First-principles data

Task: estimate the r2SCAN result for V<sub>3</sub>MoRu<sub>2</sub> (Cmmm).
Answer: colour CIELAB (L*) 83, colour CIELAB (a*) 0.00, colour CIELAB (b*) -1 and colour CIELAB (C*) 1

Q: What does r2SCAN give for Zr<sub>2</sub>Ni<sub>14</sub>Si<sub>3</sub> (R-3m)?
A: The colour CIELAB (L*) is 83, the colour CIELAB (a*) is 0.00, the colour CIELAB (b*) is 4 and the colour CIELAB (C*) is 4.

Task: estimate the r²SCAN+rVV10 result for Ag<sub>2</sub>Hg<sub>2</sub>I<sub>3</sub> (C2/m).
Answer: colour CIELAB (L*) 50, colour CIELAB (a*) 0.00, colour CIELAB (b*) -8 and colour CIELAB (C*) 8

Task: estimate the r2SCAN result for TiV<sub>5</sub>Au<sub>2</sub> (P-4m2).
Answer: colour CIELAB (L*) 82, colour CIELAB (a*) -1, colour CIELAB (b*) 4 and colour CIELAB (C*) 4

Q: What does r2SCAN give for YMgCuAu (F-43m)?
A: The colour CIELAB (L*) is 79, the colour CIELAB (a*) is 7, the colour CIELAB (b*) is 32 and the colour CIELAB (C*) is 33.

Task: estimate the r2SCAN result for RhPt<sub>6</sub>Zn (P4/mmm).
Answer: colour CIELAB (L*) 87, colour CIELAB (a*) 0.00, colour CIELAB (b*) 4 and colour CIELAB (C*) 4

Q: What does r2SCAN give for VMnSb (F-43m)?
A: The colour CIELAB (L*) is 69, the colour CIELAB (a*) is 6, the colour CIELAB (b*) is -5 and the colour CIELAB (C*) is 8.

Task: estimate the r2SCAN result for Ca<sub>2</sub>AgGa (Fm-3m).
Answer: colour CIELAB (L*) 70, colour CIELAB (a*) 3, colour CIELAB (b*) -11 and colour CIELAB (C*) 11